Simulation summary

When the (010) surface of Ga3P2As in Cm (11.7 Å film) is calculated with PBE0@PBE, the ionization potential is 5.90 eV.
We ran MACE-MPA-0 (machine-learned potential) on zinc blende InP and found that its E_form is -0.23 eV per atom. In the lab, it shows a formation enthalpy of -22.3 kcal/mol (298 K).
When ZrSiO4 in I41/amd is calculated with MACE-MPA-0+D3(BJ) (machine-learned potential), the E_form is -3.34 eV per atom. Experiment gives it a formation enthalpy of -2033.4 kJ/mol, or -3.5125 eV/atom (zircon, 298 K).
When PdAuSn8 in C222 is calculated with PET-OMAD-S (machine-learned potential) (remark: without LO-TO splitting), the highest optical phonon frequency at Γ is 157 cm-1.
We ran MACE-MPA-0 (machine-learned potential) on BaFeCoAs2 in I-4m2 and found that its bulk modulus B is 88 GPa.
We ran GGA-PBEsol on SrCaZnN2 in Cmcm and found that its speed of sound (shear waves, polycrystal) is 3.085 km/s and its elastic-constant Debye temperature T_D is 396.1 K.
When a neutral Te-on-S antisite defect in TiSTe in P3m1 (27-atom supercell, elemental reference states) is calculated with PET-OMat-S (machine-learned potential) (remark: doubtful: it includes the strain energy of another functional's geometry), the formation enthalpy is 1.45 eV.
When Al2PAs(11-20) in R3m (9.9 Å thick film) is calculated with GGA-PBEsol, the surface energy per unit area is 0.88 J/m².